First-principles data

formula	symmetry	method	remark	energy of formation [eV/atom]
Cd2Mn3Ti6Tl	Cmmm	hybrid DFT (HSE06)	-	0.20
PbS2Sn	C2/m	DFT (r2SCAN)	-	-0.55
Al5As3Sb2	R3m	WC	doubtful: it includes the strain energy of another functional's geometry	-0.30
ordered MoSi0.5Ge0.5	P2/m	optB88-vdW	doubtful: it includes the strain energy of another functional's geometry	0.17
Al5As4Sb	Imm2	PET-OMAD-S (machine-learned potential)	-	-0.36
Be2Cd3SSe4	Imm2	vdW-DF2	-	-0.68
Cl3I3In2KY	P1	PET-OMAD-S (machine-learned potential)	-	-1.41
B2Ba2CaSSe5	P1	DFT (r2SCAN)	-	-1.41
Al5As2Ga2Sb5	R3m	PET-OMat-S (machine-learned potential)	-	-0.21
SnHg4Se4Te	R3m	DFT (r2SCAN)	doubtful: it includes the strain energy of another functional's geometry	-0.18
As2OS2	P1	HSE06+D3(BJ)	-	-0.51
ordered TiW0.25Mo0.75C	R3m	PET-MAD-S 1.6 (machine-learned potential)	-	-0.53
ordered SrS0.2Se0.8	I4/mmm	rVV10	doubtful: it includes the strain energy of another functional's geometry	-2.15
Mo3S4Se2	Cm	rVV10	-	-0.65
ordered Ta0.5Nb1.5Ni	Fmm2	DFT (PBEsol)	-	-0.20
HfInTi2	P4/mmm	TM	-	-0.17
CuAu2InSb2	P-4m2	hybrid DFT (HSE06)	doubtful: it includes the strain energy of another functional's geometry	-0.04
C6PbSi5	C222	DFT (PBEsol)	-	0.10
ordered Hf2.5Ti0.5Sn	I4/mmm	DFT (PBEsol)	-	-0.29
CaLa2Mg	Pmm2	MS0	-	0.02
ordered In0.2Al0.8Sb	R3m	LAK	doubtful: it includes the strain energy of another functional's geometry	-0.24
ScCuIn	P63/mmc	MACE-MPA-0 (machine-learned potential)	-	-0.33
Lu6As2PSb3	C2/m	MACE-MPA-0 (machine-learned potential)	-	-1.24
Ag2KSbSe4	I-42m	DFT (r2SCAN)	-	-0.45
Mg2N2OSSc2	I4/mmm	hybrid DFT (HSE06)	-	-1.85
ordered AuSeBr0.75Cl0.25	P1	MS2	doubtful: it includes the strain energy of another functional's geometry	-0.11
TaNbAu	P4/nmm	SG4	-	-0.14
Au2GaSr	R-3m	DFT (r2SCAN)	-	-0.62
CoCrFeSi	F-43m	SCAN	doubtful: it includes the strain energy of another functional's geometry	-0.31
YMoB4	P6/mmm	DFT (PBEsol)	-	-0.59
CsF6I	R-3m	SevenNet-l3i5 (machine-learned potential)	-	-2.04
AcLuNa2Te4	P2/m	hybrid DFT (HSE06)	-	-1.53